Within PET-OMAD-S (machine-learned potential), TaNbAsP in Imm2 is found to have an atomic volume of 16.3 Å^3/atom.